crystal & symmetry & theory & volume [Å³/atom] \\
\hline
Ca$_{2}$MnRh$_{3}$ intermetallic & R$\bar{3}$m, no. 166 & r²SCAN & 18 \\